{"compound": "Ta(CH3O)(NH2)* isomerization to Ta(CH3OH)(NH)* on ε-TaN(10-11) (N termination)", "method": "RPBE//rev-vdW-DF2", "remark": "this method puts whole depositions too far uphill", "surface reaction energy ΔE, each adsorbate in its own cell [eV]": 1.38}
{"compound": "IrSi", "space_group": "Pnma", "system": "interstitial Co", "method": "DFT-r2SCAN", "Bader charge on Co [e]": -0.60, "magnetic moment on the Co atom [μB]": 0.77, "relaxation volume [Å³]": 9.8, "closest Co-Si contact [Å]": 2.16, "closest Co-Ir contact [Å]": 2.54}
{"compound": "a-InGaZnO4 (6.9 OH/nm²)", "system": "band of the C-C stretch of CH3 bonded to C (one mode per cell) at the reacting site before the step O-H* + O-ZnEt* → (O)2Zn* + C2H6 (earlier: ZnEt2 binds at O-H and loses Et as C2H6), computational cell 1.2 nm² in area", "method": "DFT-PBEsol", "remark": "such values missed their lab check in r2SCAN+rVV10; one small patch, and a learned potential made the glass", "harmonic vibrational frequency [1/cm]": 1015}
{"compound": "the reaction 9 Cu(dmap)2(g) + 15 [AlH(CH3)2]2(g) → Cu9Al4(s) + 18 Al(dmap)(CH3)2(g) + 8 Al(CH3)3(g) + 15 H2(g)", "system": "dmap: 1-dimethylamino-2-propoxide", "method": "ωB97M-V with measured sublimation enthalpies and rev-vdW-DF2's formation energy of the solid", "remark": "this method missed its lab check", "reaction enthalpy ΔH at T = 298 K [eV]": -37.18}